DFT results

Compound  Symmetry  System  Functional  Remark  Lowest principal value of the saddle's elastic dipole less the ground state's orientation average (positive if it expands the crystal) [eV]  Middle principal value of the saddle's elastic dipole less the ground state's orientation average (positive if it expands the crystal) [eV]  Highest principal value of the saddle's elastic dipole less the ground state's orientation average (positive if it expands the crystal) [eV]
zincblende SiC  -  Co hopping between interstitial positions, path: the lowest for long-range travel, charge 0  HSE06  not checked against measurements  -4.2  11.5  11.7
monoclinic HfO2  P21/c  Ag migration by the interstitial mechanism, path: the lowest for long-range travel within one plane, charge +2  PBEsol  a rival form or path lies close; the supercell may bias an open shell's anisotropy; not checked against measurements  -2.2  13.0  19.2